| formula | space group | system | method | average DOS within approximately ±0.2 eV of the Fermi level [states/eV per atom] |
|---|---|---|---|---|
| Au₃InAl | P2₁/m | (010) surface plane, film thickness 6.4 Å | r²SCAN | 0.383 |